DFT results

Formula  System  Theory  Remark  Result
hydroxylated α-cristobalite SiO₂(101) (4.9 single silanols/nm²)  reaction OH* + aniline → NHPh* + H2O, 1.63 nm² surface unit cell, gas-phase pressure of 10 Pa  transition-state theory on r2SCAN+rVV10  not checked against measurements  Ea for desorption of the gaseous product (Arrhenius, 250 °C) 0.51 eV; log₁₀ of the Arrhenius prefactor for desorption of the gaseous reaction product, in s⁻¹, at 250 °C 16.1; log10(k_des/s⁻¹) of the gaseous product at 250 °C 11.2
amorphous Si₃N₄ film surface with NH₂ and NH site densities of 4.3 and 4.3 nm⁻², respectively  reaction [C2H3O2]* + Mo(cht)(CO)3 → [C2H3O2]Mo(cht)(CO)2* + CO (Mo(cht)(CO)3 = tricarbonyl(cycloheptatriene)molybdenum) at a full inhibitor layer of acetic acid (bound by AcOH + NH2* → C2H3O2* + NH3; 4.3 per nm²), 1.16 nm² surface unit cell, gas-phase pressure of 10 Pa  transition-state theory on optB88-vdW//r2SCAN+rVV10  not checked against measurements; its edge-sharing tetrahedra may be unusually reactive; one patch of a glass that a learned potential made; the slab has a lower form; with estimated vibrations  Ea for desorption of the gaseous product (Arrhenius, 250 °C) 0.21 eV; log10(k_des/s⁻¹) of the gaseous product at 250 °C 12.6
a-HfO₂ with a surface OH coverage of 6.7 per nm²  reaction O-H* + HfCl4 → O-HfCl3* + HCl, 1.19 nm² surface unit cell, gas-phase pressure of 10 Pa  transition-state theory on HSE06-D3(BJ)//r2SCAN+rVV10  not checked against measurements; one patch of a glass that a learned potential made  Ea for desorption of the gaseous product (Arrhenius, 250 °C) 0.15 eV; log10(k_des/s⁻¹) of the gaseous product at 250 °C 12.8
a-Al₂O₃ with a surface OH coverage of 7.2 per nm²  reaction O-H* + AlMe2(OiPr) → O-AlMe2* + iPrOH (AlMe2(OiPr) = isopropoxodimethylaluminium) at a full inhibitor layer of (dimethylamino)trimethylsilane (bound by SiMe3(NMe2) + H* → SiC3H9* + C2H7N; 2.7 per nm²), less one molecule per cell,, 1.11 nm² surface unit cell, gas-phase pressure of 10 Pa  transition-state theory on optB88-vdW//r2SCAN+rVV10  not checked against measurements; one patch of a glass that a learned potential made; the slab has a lower form; with estimated vibrations  Ea for desorption of the gaseous product (Arrhenius, 250 °C) 0.80 eV; log10(k_des/s⁻¹) of the gaseous product at 250 °C 10.4; log10 γ (γ = reaction probability per collision) at 250 °C 0.0